First-principles data

an O vacancy with added S near the interface of amorphous SiO2 on amorphous InGaZnO4, 0.3 Å into the amorphous SiO2 from interface 1 / DFT-HSE06 (remark: one site in one model; a metastable level; the passivant doesn't stay bonded at the defect; includes a wider rearrangement of the stack; its depth differs with its charge; this method missed its lab check) / transition level above valence band of amorphous InGaZnO4 (+4/+3): 2.36 eV